{"compound": "La2Rh", "space_group": "R-3m", "system": "-1.6% equibiaxial strain in (0001)", "method": "PET-MAD-S 1.6 (machine-learned potential)", "volume [Å³ per atom]": 31.1}
{"compound": "Zr2Cr3Ir", "space_group": "R-3m", "system": "at the lattice parameters of Zr2V3Ir", "method": "DFT-r2SCAN", "remark": "without LO-TO splitting", "highest zone-center phonon frequency [cm⁻¹]": 279}
{"compound": "Zn2As3Br", "space_group": "C2/c", "method": "DFT-r2SCAN", "volume [Å³ per atom]": 22.7}
{"compound": "Mg5SSe4", "space_group": "R3m", "method": "PET-OMat-S (machine-learned potential)", "remark": "without LO-TO splitting", "highest zone-center phonon frequency [cm⁻¹]": 363}
{"compound": "PbCd2SSe2", "space_group": "P-3m1", "method": "TM", "hole mass (harmonic mean over directions) [m_e]": 0.484}
{"compound": "CdZn2S2Se", "space_group": "Imm2", "method": "DFT-r2SCAN", "formation energy [eV per atom]": -0.88}
{"compound": "K2LaBiTe4", "space_group": "P2/m", "method": "PET-MAD-S 1.6 (machine-learned potential)", "lowest optical phonon at the zone centre (negative if imaginary) [cm⁻¹]": 34.59}
{"compound": "RbMoSeO6", "space_group": "P312", "system": "+3% axial strain along [11-20] at fixed cross-section", "method": "PBEsol+DMFT", "calculated band gap [eV]": 0.00}
{"compound": "Ag2ZrCl6", "space_group": "R-3", "method": "HSE06+D3(BJ)", "elastic Debye temperature [K]": 150.7}
{"compound": "Pt5S3Se5Te2", "space_group": "P3m1", "method": "DFT (LDA)", "remark": "doubtful: it includes the strain energy of another functional's geometry", "formation energy [eV per atom]": -0.40}
{"compound": "Fe3Rh", "space_group": "Pm-3m", "method": "DFT-PBEsol", "remark": "not the ground state", "volume [Å³ per atom]": 11.1}
{"compound": "InAl4N3As2", "space_group": "R3m", "method": "DFT (LDA)", "remark": "doubtful: it includes the strain energy of another functional's geometry", "formation energy [eV per atom]": -0.62}